Calculated properties

With r²SCAN, we obtain for TiNbO4 (P-42_1m, tetragonal) a calculated Eg of 0.00 eV.
With r2SCAN0, we obtain for Al5As3Sb2 (Cm, monoclinic) a calculated Eg of 2.65 eV.
With GGA-PBE, we obtain for Ga3BAs4 (P-43m, cubic) a calculated Eg of 0.53 eV.
With PBE+D3(BJ), we obtain for Bi3SbTe6 (Pm, monoclinic) a calculated Eg of 0.20 eV.